cubic boron nitride, Pd atom occupying a B lattice site, site fraction 1/27 by r2SCANh (remark: doubtful: the moment doesn't fit the electron count, so bands are partly filled on this k-mesh) => theoretical widest gap near the Fermi level 2.443 eV, theoretical gap between filled and empty levels 0.000 eV, net spin moment of the cell 1.25 μB, largest spin moment on one atom 0.564 μB; vs measured: undoped BN (zincblende, F-43m): band gap 6.4 eV (300 K, indirect)
In8N5As3 [P3m1], neutral In vacancy (site 7 of 8), 48-atom cell, from the pure elements by HSE06 (remark: doubtful: it includes the strain energy of another functional's geometry) => formation energy 4.16 eV